Si(100)-(2×1), with one Cl on each dimer atom, recoil ejection of Cl from the surface, kick along the outward normal to the Cl atom, which has 1 Cl-Si bond to the surface and is outermost, 1.18 nm² cell at 0 K by r2SCAN → Cl–Si distance (bond to the surface, before recoil) 2.06 angstrom, net atomic charge from Bader analysis of the Cl atom about to be kicked -0.73 e
Cl-atom loss on electron ionization of gaseous Al(SiCl₃)Cl₂ (products: Al(SiCl₃)Cl⁺ + Cl + 2 e⁻) by PBE0-D3(BJ)//ωB97X-D3(BJ) (remark: not checked against measurements) → 0 K thermochemical threshold energy 12.05 eV
NiSi(111), Ni/Si-terminated: cyclo[C(CH₂CH₃)(SiCl₂)CHCHCHCH]* → cyclo[C(CH₂CH₃)(SiCl)CHCHCHCH]* + Cl* by harmonic transition-state theory on rev-vdW-DF2 (remark: this method missed its lab check on barriers; the saddle has no imaginary mode on a rigid slab; the barrier may be too low, as DFT didn't follow the whole path) → decadic logarithm of the forward rate coefficient in s⁻¹ at 200 °C 10.5, decadic logarithm of the forward rate coefficient in s⁻¹ at 300 °C 10.9, decadic logarithm of the forward rate coefficient in s⁻¹ at 400 °C 11.1
amorphous multicomponent oxide with In, Ga and Zn cations in a mole ratio of 2:1:1, O atom (neighbours Ga at 1.91 Å (which has 4 O), Zn at 1.99 Å (4 O), Zn at 2.09 Å (4 O), In at 2.24 Å (5 O); 2.89 Å from the defect) at an O vacancy (charge +1; the missing O was bonded to 2 In and 2 Zn; nearest metals Zn at 2.2 Å, In at 2.2 Å, In at 2.3 Å, Zn at 2.5 Å and Zn at 3.5 Å) by LAK on r2SCAN geometries (remark: not checked against measurements; a learned potential made the glass; it may ionize in a larger cell; this form is never the stable one in HSE06) → A_iso(¹⁷O) -58.6 MHz, ¹⁷O hyperfine principal value (smallest in magnitude) -52.2 MHz, ¹⁷O hyperfine principal value (intermediate in magnitude) -52.5 MHz, principal ¹⁷O hyperfine coupling constant of largest magnitude -71.2 MHz
surface reaction Cp(ads) → CHCHCHCHCH(ads) on Mo(110) by harmonic transition-state theory on r2SCAN+rVV10//rev-vdW-DF2 (remark: the same calculation in rev-vdW-DF2 missed its lab check on barriers) → decadic logarithm of the forward rate coefficient in s⁻¹ at 200 °C 6.6, decadic logarithm of the forward rate coefficient in s⁻¹ at 300 °C 7.7, decadic logarithm of the forward rate coefficient in s⁻¹ at 400 °C 8.4, log₁₀ of the backward rate constant k_b (s⁻¹) at 300 °C 2.0
gas-phase formation of Ga(HCOO)(CH₃)₂ and CH₄ from Ga(CH₃)₃ and HCOOH by protonolysis by CCSD(T)//ωB97X-D3(BJ) (remark: the same calculation in ωB97M-V missed its lab check on activation energies; its basis overbinds saddles with such heavy atoms, so the barrier is probably too low) → enthalpy barrier at 298 K with respect to the free reactants on the singlet potential energy surface -26.8 kJ/mol
the reaction O2* → 2 O* on Co/Si-terminated CoSi(100) by harmonic transition-state theory on optB88-vdW//rev-vdW-DF2 (remark: the same calculation in rev-vdW-DF2 missed its lab check on barriers; it probably has a faster way to split) → decadic logarithm of the forward rate coefficient in s⁻¹ at 200 °C 12.4, decadic logarithm of the forward rate coefficient in s⁻¹ at 300 °C 12.5, decadic logarithm of the forward rate coefficient in s⁻¹ at 400 °C 12.6, base-10 logarithm of the per-site reverse rate constant in s⁻¹ at 300 °C and unit coverages -17.8, log₁₀ of the surface reaction probability per collision from the gas phase at 300 °C 0.0
reaction Ru(cymene)(tmm)* → Ru(cyclo[C(C(CH3)2)CHCHC(CH3)CHCH])(tmm)* + H* on Ru(0001), cymene: p-cymene, tmm: trimethylenemethane by harmonic transition-state theory on rev-vdW-DF2 (remark: this method missed its lab check on barriers) → decadic logarithm of the forward rate coefficient in s⁻¹ at 200 °C 11.6, decadic logarithm of the forward rate coefficient in s⁻¹ at 300 °C 11.8, decadic logarithm of the forward rate coefficient in s⁻¹ at 400 °C 12.0, base-10 logarithm of the per-site reverse rate constant in s⁻¹ at 300 °C and unit coverages -16.1, log₁₀ of the surface reaction probability per collision from the gas phase at 300 °C 0.0
amorphous multicomponent oxide with In, Ga and Zn cations in a mole ratio of 2:1:3, O atom (bonded to 2 In and 1 Ga; 3.93 Å from the defect) at interstitial H (charge -1; as a hydroxyl; nearest metals In at 2.5 Å, Zn at 2.7 Å, In at 2.8 Å, In at 2.8 Å and In at 3.1 Å) by r2SCAN (remark: such values missed their lab check; a learned potential made the glass; it may ionize in a larger cell; metals trap two of the electrons, and in HSE06 such forms are almost never as stable as charge +1; includes a lasting rearrangement of the glass) → ¹⁷O quadrupole coupling constant (C_Q) 5.46 MHz, quadrupole asymmetry parameter η 0.38
N on O's site in amorphous In-Ga-Zn oxide (In:Ga:Zn = 1:4:1), at an O site originally bonded to Ga at 1.82 Å, Ga at 1.83 Å, Zn at 2.02 Å, Fermi level at the conduction band minimum, against ½N2 and ½O2 by HSE06 (relaxed in HSE06) (remark: a learned potential made the glass; not checked against measurements, and a related check on crystals missed; one site in one model) → defect formation energy, q = 0 4.32 eV, defect formation energy, q = -1 3.76 eV
α-quartz SiO₂, iridium at the silicon position, charge -3, spin 1, about C1 symmetry, nucleus: O with 1 Si at 1.56 Å and 1 Ir at 2.18 Å, 2.18 Å from the atom with the most spin by HSE06 (remark: the ground state is unsure) → smallest-magnitude principal value of the ¹⁷O hyperfine tensor -46.2 MHz, intermediate-magnitude principal value of the ¹⁷O hyperfine tensor -51.4 MHz, ¹⁷O principal hyperfine coupling constant (largest in magnitude) -76.7 MHz, core-polarization contribution to the ¹⁷O isotropic hyperfine coupling constant 8.78 MHz
near-interface N dangling bond back-bonded to three Ga atoms in HfO₂/GaN(0001), 1.1 Å into the GaN from interface 2, the N face, (000-1), of GaN against HfO2, total charge 0, reaction: N• + H2 → N-H + H by HISS + transition-state theory with a kT/h prefactor (remark: one path at one site in one model; the released atom ends up bonded, not free; may include a change elsewhere in the stack; not checked against measurements) → log10 of the ZPE-corrected reverse rate constant in s⁻¹ at 125 °C -5.4, log10 of the ZPE-corrected reverse rate constant in s⁻¹ at 400 °C 2.3